Calculated properties

formula  symmetry  case  functional  result
Cs3NaZn2Cl8  P-3m1  -  r2SCAN+rVV10  electron density of states mass 0.43 m_e; effective density of conduction states at 300 K 7.1e+18 per cm³; distance to the next conduction band 0.88 eV; hole mass 7.3 m_e; hole density of states mass 8.8 m_e; effective density of valence states at 300 K 6.5e+20 per cm³
tetragonal NH6AsO4  I-42d  -  r2SCAN  mean Bader basin volume (N) 16.7 Å³; mean Bader basin volume (H) 2.1 Å³; mean Bader basin volume (As) 8.1 Å³; mean Bader basin volume (O) 18.0 Å³
baddeleyite-type NbON  P21/c  -  r2SCAN  nearest neighbours (Nb–O) 1.99 Å; nearest neighbours (Nb–N) 2.04 Å
ScNiRuAl  F-43m  -  r2SCAN  permittivity at 633 nm (ε1) -0.05; permittivity at 633 nm (ε2) 13
Sc4BCl6  Pbam  -  r2SCAN  field gradient Vzz (B) -0.22 ×10²¹ V/m²; field gradient's asymmetry (B) 0.61; quadrupole coupling size (B) 0.216 MHz; highest NQR line (B) 0.114 MHz
monoclinic Ag2RuO4  C2/m  -  r2SCAN  bulk over shear modulus 2.93; longitudinal sound speed 4.77 km/s; transverse sound speed 2.31 km/s; mean sound speed 2.59 km/s; Debye temperature 332 K; minimum lattice thermal conductivity 0.96 W/(m K)
K5AtO6  C2/m  -  r2SCAN  distance to the next valence band 0.00 eV
tetragonal Ti2Ni2InBi  I-42d  -  r2SCAN  volume 17.8 Å³/atom
tetragonal Rb2Mg5Pb3  I4/mmm  -  r2SCAN  resistivity times mean free path along worst axis 540 ×10⁻¹⁶ Ω m²
tetragonal Ba2Al7Sn  P-4m2  -  r2SCAN  field gradient Vzz (Ba) 2.80 ×10²¹ V/m²; field gradient's asymmetry (Ba) 0.59; quadrupole coupling size (Ba) 16.0 MHz; highest NQR line (Ba) 8.43 MHz; field gradient Vzz (Sn) -14.3 ×10²¹ V/m²; field gradient's asymmetry (Sn) 0.00
cubic Cs2NaYbCl6  Fm-3m  -  r2SCAN+rVV10  electrons per atom (filled shells, Cs 5p) 6.0; band centre from the valence band top (filled shells, Cs 5p) -5.81 eV; electrons per atom (filled shells, Yb 5d) 2.0; electrons per atom (filled shells, Yb 4f) 13.1; band centre from the valence band top (filled shells, Yb 4f) -1.39 eV; electrons per atom (filled shells, Cl 3p) 5.6
tetragonal Mn2Co2RhPtAl2  P-4m2  -  r2SCAN  mean Bader basin volume (Mn) 10.2 Å³; mean Bader basin volume (Co) 13.8 Å³; mean Bader basin volume (Rh) 20.9 Å³; mean Bader basin volume (Pt) 23.2 Å³; mean Bader basin volume (Al) 5.6 Å³
triclinic ZnIn2Te3Se  P1  -  r2SCAN+rVV10  elastic constant (C24) 3.3 GPa; elastic constant (C25) 0.0 GPa; elastic constant (C26) -3.1 GPa; elastic constant (C34) 3.2 GPa; elastic constant (C35) 3.0 GPa; elastic constant (C36) -0.9 GPa
MgZn2-type YRu2  -  -  r2SCAN  formation energy -0.31 eV/atom
tetragonal Cs3P7  P4_1  -  r2SCAN+rVV10  electron mass (in the ab plane) 1.4 m_e; electron mass (along c) 1.6 m_e
monoclinic YPd2Au6  C2/m  -  r2SCAN  states at the Fermi level per eV per atom of its element (Y 4d) 0.40; states at the Fermi level per eV per atom of its element (Pd 4d) 0.17; states at the Fermi level per eV per atom of its element (Au 5d) 0.066
orthorhombic CsBePO4  Pnma  -  HSE06  calculated least direct gap 7.12 eV; calculated band gap with spin-orbit coupling 7.13 eV
monoclinic SrCa3Ir  C2/m  -  r2SCAN  mean Bader charge (Sr) 1.01 e; mean Bader charge (Ca) 0.82 e; mean Bader charge (Ir) -3.39 e
YIr2O6  P-31m  193Ir Mössbauer spectrum  r2SCAN  isomer shift against Ir metal (Ir) -0.56 mm/s
orthorhombic Ca3Pd2Ag2  Cmmm  -  r2SCAN  width of hyperbolic range 0.00 eV; mean interband ε2 from 800 to 2500 nm 15
MgNiSn  P4/nmm  -  r2SCAN  states at the Fermi level 0.57 per eV per atom
monoclinic Ba2Sr2Ag3  C2/m  -  r2SCAN  mean Bader basin volume (Ba) 37.4 Å³; mean Bader basin volume (Sr) 35.3 Å³; mean Bader basin volume (Ag) 48.0 Å³
monoclinic CeCoGa  C2/m  -  r2SCAN  wavelength (dip in reflectance) 410 nm; reflectance (dip in reflectance) 46 %
hexagonal La5YSn3  P6_3/mcm  -  r2SCAN  nearest neighbours (La–Sn) 3.25 Å; nearest neighbours (La–La) 3.44 Å; nearest neighbours (Y–Y) 3.44 Å